Computed values

Task: estimate the rev-vdW-DF2 result for interstitial carbon beneath the stepped Mo(321) surface (areal carbon concentration 1.8 nm⁻², lowest-energy configuration with the atom 2.15–4.3 Å below the surface).
Answer: vibrational frequency of C in the fixed host (lowest of three modes) 510 cm⁻¹, vibrational frequency of C in the fixed host (middle of three modes) 516 cm⁻¹ and vibrational frequency of C in the fixed host (highest of three modes) 874 cm⁻¹

Q: What does rev-vdW-DF2 give for subsurface interstitial C under the Al/Ni-terminated NiAl(110) surface (1.4 C atoms/nm², most stable site up to 2.15 Å deep)?
A: The vibrational frequency of C in the fixed host (lowest of three modes) is 419 cm⁻¹, the vibrational frequency of C in the fixed host (middle of three modes) is 570 cm⁻¹ and the vibrational frequency of C in the fixed host (highest of three modes) is 689 cm⁻¹.

Q: What does rev-vdW-DF2 give for the transition state for diffusion of C into the Si-terminated tetragonal WSi2(112) surface (1.2 C atoms/nm², between its most stable site up to 2.15 Å deep and that 2.15 to 4.3 Å deep) (remark: the saddle leads to a state with a displaced host atom)?
A: The vibrational frequency of C in the fixed host (lower of two modes across the path) is 376 cm⁻¹ and the vibrational frequency of C in the fixed host (higher of two modes across the path) is 468 cm⁻¹.

Task: estimate the rev-vdW-DF2 result for the transition state for C diffusion into Ni/Si-terminated NiSi(111) (axes b < a < c, 1.3 C atoms/nm², between its most stable site up to 2.15 Å deep and that 2.15 to 4.3 Å deep).
Answer: vibrational frequency of C in the fixed host (lower of two modes across the path) 565 cm⁻¹ and vibrational frequency of C in the fixed host (higher of two modes across the path) 716 cm⁻¹

Q: What does rev-vdW-DF2 give for Si-terminated IrSi(011) with C at the transition state for inward diffusion (axes b < a < c, 1.3 C atoms/nm², between its most stable site up to 2.15 Å deep and that 2.15 to 4.3 Å deep) (remark: a whole plane shifted sideways, so it may depend on the slab's size)?
A: The vibrational frequency of C in the fixed host (lower of two modes across the path) is 500 cm⁻¹ and the vibrational frequency of C in the fixed host (higher of two modes across the path) is 879 cm⁻¹.

Q: What does rev-vdW-DF2 give for the transition state for diffusion of C into the Si-terminated Mo3Si(110) surface (1.5 C atoms/nm², between its most stable site up to 2.15 Å deep and that 2.15 to 4.3 Å deep)?
A: The vibrational frequency of C in the fixed host (lower of two modes across the path) is 539 cm⁻¹ and the vibrational frequency of C in the fixed host (higher of two modes across the path) is 879 cm⁻¹.

Q: What does r2SCAN give for one carbon atom introduced into the amorphous Ru50Ta50 structure (in one cell, at the most stable site, with nearby atoms Ru 2.17, Ta 2.17, Ru 2.18, Ta 2.20, Ta 2.28, Ta 2.31, Ta 2.37 Å away) (remark: a learned potential made the glass)?
A: The vibrational frequency of C in the fixed host (lowest of three modes) is 512 cm⁻¹, the vibrational frequency of C in the fixed host (middle of three modes) is 534 cm⁻¹ and the vibrational frequency of C in the fixed host (highest of three modes) is 605 cm⁻¹.

Q: What does rev-vdW-DF2 give for the transition state for C penetration into the Ta(110) surface (1.6 C atoms per nm², between the lowest-energy site up to 2.15 Å below the surface and the lowest-energy site 2.15–4.3 Å below it)?
A: The vibrational frequency of C in the fixed host (lower of two modes across the path) is 650 cm⁻¹ and the vibrational frequency of C in the fixed host (higher of two modes across the path) is 676 cm⁻¹.

Task: estimate the rev-vdW-DF2 result for C adsorbed on Si-terminated NbSi2(10-12) (C areal density 1.0 nm⁻², minimum-energy site).
Answer: vibrational frequency of C in the fixed host (lowest of three modes) 323 cm⁻¹, vibrational frequency of C in the fixed host (middle of three modes) 553 cm⁻¹ and vibrational frequency of C in the fixed host (highest of three modes) 593 cm⁻¹

Task: estimate the r2SCAN result for an extra C atom in amorphous Ta4N5 (in one cell, at the highest saddle of the easiest endless path, with nearby atoms N 1.44, Ta 2.03, Ta 2.16, Ta 2.26, Ta 2.44 Å away) (remark: a learned potential made the glass; no mode is imaginary here, as the unstable one also moves the host).
Answer: vibrational frequency of C in the fixed host (lowest of three modes) 242 cm⁻¹, vibrational frequency of C in the fixed host (middle of three modes) 610 cm⁻¹ and vibrational frequency of C in the fixed host (highest of three modes) 944 cm⁻¹

Task: estimate the rev-vdW-DF2 result for atomic C on the Ru/Si-terminated CsCl-type RuSi(110) surface (C areal density 1.4 nm⁻², minimum-energy site).
Answer: vibrational frequency of C in the fixed host (lowest of three modes) 343 cm⁻¹, vibrational frequency of C in the fixed host (middle of three modes) 485 cm⁻¹ and vibrational frequency of C in the fixed host (highest of three modes) 875 cm⁻¹

Task: estimate the r2SCAN result for one carbon atom introduced into the amorphous W2N structure (in one cell, at the most stable site, with nearby atoms W 2.12, W 2.14, W 2.16, W 2.17, W 2.18, W 2.19 Å away) (remark: a learned potential made the glass).
Answer: vibrational frequency of C in the fixed host (lowest of three modes) 557 cm⁻¹, vibrational frequency of C in the fixed host (middle of three modes) 607 cm⁻¹ and vibrational frequency of C in the fixed host (highest of three modes) 645 cm⁻¹